(10-14) zeta-Ti4N3 surface by r²SCAN → WF 3.08 eV
ScZrTc4 in P63mc, (21-30) surface by r²SCAN → WF 3.92 eV
(111) tetragonal FeNi2Pt surface in P4/mmm, tetragonal by r²SCAN → WF 5.09 eV
C40 NbSi2 in P6222, (11-20) surface by PBEsol → WF 4.29 eV; vs observed: NbSi2 (P6222): work function = 4.2 eV
(10-12) hexagonal WSi2 surface in P6222, hexagonal by r²SCAN → WF 4.78 eV; vs observed: WSi2 (I4/mmm): work function = 4.62 eV
(001) tetragonal PrReOsSi2 surface in I-4m2, tetragonal by r²SCAN → WF 2.28 eV
(0001) trigonal Sc2Cd2O surface in P-3m1, trigonal by r2SCAN+rVV10 → WF 4.10 eV
(21-32) hexagonal Pb4Bi3 surface in P63/m, hexagonal by r2SCAN+rVV10 → WF 3.95 eV
(110) tetragonal Tc5Si3 surface in I4/mcm, tetragonal by PBEsol → WF 4.85 eV
(112) tetragonal Pd5SnSi surface in P4/mmm, tetragonal by r²SCAN → WF 4.76 eV
ZrMoN2 in Pnma, (101) surface by r²SCAN → WF 3.51 eV
(102) tetragonal Y2Bi3Te surface in P4/nmm, tetragonal by r2SCAN+rVV10 → WF 4.34 eV
TiTaN2 in P63/mmc, (10-11) surface by PBEsol → WF 3.51 eV
(210) orthorhombic TaNiB2 surface in Pnma, orthorhombic, spin polarization neglected by r²SCAN → WF 4.69 eV
(311) rock salt GaAs surface in Fm-3m, cubic by r²SCAN → WF 4.86 eV; vs observed: GaAs (F-43m): work function = 4.7 eV (p-type)
(10-3) monoclinic Ca4Ti5N9 surface in C2/m, monoclinic by r²SCAN → WF 2.16 eV
(0001) hexagonal CaInSn surface in P63/mmc, hexagonal by PBEsol → WF 2.31 eV
(114) orthorhombic Ta3Re surface in Immm, orthorhombic by r²SCAN → WF 4.21 eV
(0001) hexagonal Zr3B4Se surface in P-6m2, hexagonal by r²SCAN → WF 5.13 eV
(101) monoclinic Ni3P2 surface in C2/m, monoclinic, spin polarization neglected by r²SCAN → WF 4.97 eV
TbAl2Ge2 in P-3m1, (0001) surface by r²SCAN → WF 4.14 eV
(21-30) hexagonal Ta2OsAl3 surface in P63/mmc, hexagonal by PBEsol → WF 4.16 eV
(001) tetragonal ZrGeAs surface in P4/nmm, tetragonal by r²SCAN → WF 5.09 eV
(10-11) trigonal Li7Si2 surface in P-3m1, trigonal by r²SCAN → WF 2.88 eV
(105) tetragonal Re2Al surface in I4/mmm, tetragonal by r²SCAN → WF 4.57 eV
(01-12) rhombohedral TaC surface in R-3m, rhombohedral by r²SCAN → WF 4.07 eV; vs observed: TaC (Fm-3m): work function = 3.8 eV
(110) tetragonal TiNbRu2 surface in P4/mmm, tetragonal by PBEsol → WF 4.51 eV
AlHf6N4 in P63/mmc, (10-17) surface by r²SCAN → WF 3.88 eV
(001) tetragonal ZrNb10N surface in P4/nmm, tetragonal by r²SCAN → WF 2.95 eV
(10-10) trigonal Nd2BiO2 surface in P-3m1, trigonal by r2SCAN+rVV10 → WF 3.19 eV
(010) orthorhombic Y3InC2 surface in Pmmn, orthorhombic by r²SCAN → WF 3.91 eV
Ag2AuGe5P6 in I-42m, (100) surface by r2SCAN+rVV10 → WF 4.86 eV